{"formula": "In on P's site in free-standing monolayer phosphorene", "xc": "r²SCAN+rVV10", "remark": "not checked against measurements", "formation energy when neutral (from solid In and black P) [eV]": 0.85, "formation energy when neutral (with P from the monolayer itself and the rest from the elements) [eV]": 0.94}
{"formula": "reaction Co(iPr-amd)* → Co(CH3CH(CH3)NC(CH2)NCH(CH3)CH3)* + H* on Co/Si-terminated CoSi2(110)", "case": "iPr-amd: N,N'-diisopropylacetamidinate", "xc": "rev-vdW-DF2", "remark": "a much lower path may exist", "C-H distance in the transition state (breaking bond) [Å]": 1.49, "magnitude of the transition state's imaginary frequency (rigid slab) [cm-1]": 740, "net Bader charge on the adsorbate in the transition state [e]": -1.48, "zero-point correction to the forward barrier [eV]": -0.18}
{"formula": "TiAl", "sg": "P4/mmm", "case": "L10 structure, in biaxial tension in (100), equal strains in the plane, free along its normal", "xc": "RPBE", "remark": "not checked against measurements", "ideal biaxial strength (first peak of the true stress) [GPa]": 8.56, "engineering biaxial strain at the peak stress [%]": 9.6}
{"formula": "the reaction Mo(CH2CHCHCH2)2* → Mo(CH2CHCHCH2)(CH2CHCHCH)* + H* on Mo(110)", "xc": "r²SCAN+rVV10//rev-vdW-DF2", "remark": "the same calculation in rev-vdW-DF2 missed its lab check", "activation barrier from the adsorbed reactant [eV]": 0.63}
{"formula": "amorphous TiSi2O6", "case": "one CO molecule, at one cell's lowest site, centred 3.12 Å from the nearest atom of the undisturbed glass, closest contact C to Ti 2.44 Å", "xc": "r²SCAN+rVV10", "remark": "not checked against measurements; a learned potential made the glass", "solution energy (from the free gas, negative if bound) [eV]": -0.56, "zero-point correction to the solution energy [eV]": 0.05}
{"formula": "clean Ta(110)", "case": "ordered monolayer of the thiol C7H8S (R-SH → RS* + ½ H2, R = benzyl), 4.35 molecules per nm², 2 per cell", "xc": "rev-vdW-DF2", "remark": "this kind of calculation missed its lab check; such changes were mostly too negative; a packing with broken molecules is lower, so the layer may not last", "change in work function on coating [eV]": -1.89}
{"formula": "sinoite (Si2N2O)", "case": "B_{i} diffusion, path: the lowest for long-range travel along one line, charge +3", "xc": "r²SCAN", "remark": "a rival form or path lies close; it may have changed its form; not checked against measurements", "migration barrier at +2% biaxial strain in the (001) plane [eV]": 1.250}
{"formula": "m-HfO2", "case": "niobium-for-hafnium substitution complexed with a tin-for-hafnium substitution (Nb_{Hf}–Sn_{Hf}), charge 0, spin 1/2, about C1 symmetry, nucleus: O with 3 Hf at 2.14 to 2.25 Å and 1 Sn at 2.21 Å, 4.0 Å from the atom with the most spin", "xc": "HSE06", "principal ¹⁷O hyperfine value (smallest in size) [MHz]": -4.04, "principal ¹⁷O hyperfine value (middle in size) [MHz]": -4.29, "principal ¹⁷O hyperfine value (largest in size) [MHz]": -6.40, "core-polarization part of the isotropic ¹⁷O hyperfine coupling [MHz]": 0.53}
{"formula": "W substituting for Al at the Σ5 (210)[001] symmetric tilt grain boundary in CsCl-type RuAl", "case": "2.51 solute atoms per nm²", "xc": "r²SCAN", "remark": "the solute's site lies off the boundary plane", "shortest W-Ru distance [Å]": 2.59, "shortest W-Al distance [Å]": 2.90, "shortest W-W distance [Å]": 2.98, "expansion normal to the boundary, relative to the clean one [Å]": 0.04}
{"formula": "Si2=N• dangling bond near the Si3N4/polar GaN interfaces", "case": "3.3 Å into the amorphous Si3N4 from interface 1, the Ga face, (0001), of GaN against Si3N4, total charge 0, reaction: N• + H2 → N-H + H", "xc": "r²SCAN+rVV10", "remark": "one path at one site in one model; not checked against measurements", "energy of the initial state relative to the neutral dangling bond alone and H2 in the gas [eV]": 0.34, "energy of the transition state relative to the neutral dangling bond alone and H2 in the gas [eV]": 0.52, "energy of the final state relative to the neutral dangling bond alone and H2 in the gas [eV]": -0.18, "reaction energy from separated reactants to separated products [eV]": -0.08}
{"formula": "an O vacancy holding one H in amorphous In-Hf oxide (In:Hf = 5:1)", "case": "Fermi level at the conduction band minimum, against ½O2 and ½H2", "xc": "HISS", "remark": "a learned potential made the glass; not checked against measurements", "standard deviation over sites of the formation energy (charge +1) [eV]": 0.38}
{"formula": "reactant complex of the gas-phase ligand exchange NbH3Cp2 + AlCl3 → NbH2Cp2Cl + AlHCl2", "case": "singlet", "xc": "ωB97M-V//ωB97X-D3(BJ)", "remark": "not checked against measurements", "enthalpy at 298 K relative to the separated reactants [kJ/mol]": -129.4}
{"formula": "Mn_3 on Si(111) terminated with 1 ML CH3, counted as one CH3 per top Si atom", "case": "unreacted with the surface", "xc": "PBEsol", "remark": "the same calculation in r2SCAN+rVV10 missed its lab check; may include a change of the surface itself; rests on an intact structure that is metastable against reacting with the surface; the heaped form may be barely stable, or a saddle", "energy of the heaped or upright form less the flat-lying form [eV]": 0.12}
{"formula": "a 6-layer stack of MoS2 in AbA CaC AbA BcB CaC AbA stacking", "case": "sites lettered from the bottom, anions in capitals", "xc": "LDA", "remark": "not checked against measurements", "spacing between the facing atomic planes of layers 1 and 2 (from the bottom) [Å]": 2.892, "spacing between the facing atomic planes of layers 2 and 3 (from the bottom) [Å]": 2.896, "spacing between the facing atomic planes of layers 3 and 4 (from the bottom) [Å]": 2.895, "spacing between the facing atomic planes of layers 4 and 5 (from the bottom) [Å]": 2.894, "spacing between the facing atomic planes of layers 5 and 6 (from the bottom) [Å]": 2.890}
{"formula": "amorphous In-Ga-Zn oxide (In:Ga:Zn = 4:1:1)", "case": "O atom (bonded to 4 In at 2.09 to 2.15 Å), defect-free, quenched sample 7", "xc": "LAK on r²SCAN geometries", "remark": "such values missed their lab check; a learned potential made the glass", "quadrupole coupling C_Q of ¹⁷O [MHz]": 1.54}
{"formula": "C-type Y2O3", "case": "titanium-for-yttrium substitution (Ti_{Y}), on the Y site with 6 O neighbours at a mean 2.28 Å, net spin 1 μB at charge +2 and 0 μB at charge +1, in a metastable form at charge +1", "xc": "HSE06", "remark": "such values missed their lab check", "effective phonon energy (charge +2, along the +2/+1 configuration coordinate) [meV]": 29, "relaxation energy (charge +1, from the geometry of charge +2) [eV]": 1.37, "Huang Rhys factor (charge +1, from the geometry of charge +2)": 40, "effective phonon energy (charge +1, along the +2/+1 configuration coordinate) [meV]": 30, "emission width at 0 K (electron capture at charge +2) [eV]": 0.51}
{"formula": "Si–N bond cleavage in SiH(OH)2-NHSiH3 (a silicon nitride cluster model) by OH⁻ with N(CH3)4⁺ in aqueous solution", "case": "3 further explicit waters, etchant at 1 mol/L, its parts already together, associative path", "xc": "r²SCAN-D4/SMD//B3LYP-D4", "remark": "this method missed its lab check; the change with temperature is unreliable; ωB97M-V's Si-N barriers are far below those from measured etch rates", "log10 of the Eyring rate per bond in s⁻¹ (80 °C, 1 mol/L of preassociated etchant)": 4.4}
{"formula": "nonpolar orthorhombic Pbcn polymorph of HfO2 at cation fractions of 6.25% Si and 6.25% Ce", "case": "stress-free, one quasi-random Hf28Si2Ce2O64 cell", "xc": "r²SCAN+rVV10", "mean Bader charge of Si [e]": 3.30, "mean Bader charge of Hf [e]": 2.73, "mean Bader charge of Ce [e]": 2.44, "mean Bader charge of O [e]": -1.38}
{"formula": "GaN", "case": "phosphorus-for-nitrogen substitution complexed with beryllium in an interstitial position (P_{N}–Be_{i}), charge +1, spin 1/2, about Cs symmetry, nucleus: Ga with 4 N at 1.93 to 2.02 Å, 3.74 Å from the atom with the most spin, mean of 2 alike", "xc": "HSE06", "remark": "this charge is never the stable one; the isotropic part lacks core polarization", "isotropic ⁶⁹Ga hyperfine coupling a [MHz]": 59.7, "axial ⁶⁹Ga hyperfine coupling b (A∥ = a + 2b) [MHz]": 2.38}
{"formula": "bare Pt(111)", "case": "ordered monolayer of the phosphonic acid C11H23O3P (R-PO(OH)2 → RPO3H* + ½ H2, R = undec-10-enyl), 4.28 molecules per nm², 2 per cell", "xc": "rev-vdW-DF2", "number of gauche bonds in the tails [per cell]": 0, "mean number of bonds to the surface [per molecule]": 2, "mean bond length from the molecule's O to the surface's Pt [Å]": 2.19}
{"formula": "a-Ga-Zn-O (cation ratio Ga:Zn = 1:1)", "case": "O atom (bonded to 1 Ga and 2 Zn; 3.06 Å from the defect) at interstitial H (charge -1; as H on metal; nearest metals Zn at 1.7 Å, Zn at 1.7 Å, Zn at 3.2 Å, Ga at 3.3 Å and Ga at 3.3 Å)", "xc": "r²SCAN", "remark": "not checked against measurements; a learned potential made the glass; usually not the lowest form at this charge; without the cell's charged background, about 0.2 eV higher per unit of positive charge; with the core hole its sign may differ", "initial-state O 1s binding-energy shift (relative to its element's mean in the defect-free film) [eV]": -0.65, "initial-state O 1s binding-energy shift (relative to the same atom without the defect) [eV]": -0.04}
{"formula": "SiH4 adsorbate on Si-terminated TaSi2(10-12) bearing 9.2 Cl atoms nm⁻²", "case": "1.53 nm² cell", "xc": "RPBE//rev-vdW-DF2", "remark": "the same calculation in rev-vdW-DF2 missed its lab check on clean surfaces; the surface itself rearranges; an adsorbed state may be short-lived; the layer has a lower arrangement that the search missed; may include a further rebuilding of the surface; the layer is metastable", "adsorption energy (negative if bound) [eV]": 0.10}
{"formula": "glassy AlOF", "case": "ligand transfer F* + SiBr4 → Br* + SiFBr3, which hands Br to a top Al atom (originally bonded to 4 F and 2 O), 1.39 nm² cell", "xc": "transition-state theory on rev-vdW-DF2//r²SCAN+rVV10", "remark": "r2SCAN+rVV10 missed its lab check on barriers; a lower path may exist; one site of one small amorphous model; the barrier may be largely the molecule's release from another site; the starting site has a lower form", "log10 of the rate of crossing the barrier in s⁻¹ (from the gas at 1 Torr, per free site, 150 °C)": -11.1, "log10 of the rate of crossing the barrier in s⁻¹ (from the gas at 1 Torr, per free site, 250 °C)": -9.0, "log10 of the rate of crossing the barrier in s⁻¹ (from the gas at 1 Torr, per free site, 350 °C)": -7.5, "log10 of the rate constant of crossing the barrier in s⁻¹ (from the adsorbed state, 150 °C)": -4.9, "log10 of the rate constant of crossing the barrier in s⁻¹ (from the adsorbed state, 250 °C)": -1.7, "log10 of the rate constant of crossing the barrier in s⁻¹ (from the adsorbed state, 350 °C)": 0.5}
{"formula": "monoclinic ZrO2", "sg": "P2_1/c", "case": "titanium-for-zirconium substitution complexed with fluorine in an interstitial position (Ti_{Zr}–F_{i}), charge -2, spin 1/2, about C1 symmetry, nucleus: Ti with 7 O at 1.97 to 2.44 Å, part of the defect and with the most spin", "xc": "HSE06", "remark": "not checked against measurements", "quadrupole coupling eQVzz/h of ⁴⁷Ti [MHz]": 38.7, "field-gradient asymmetry η": 0.08}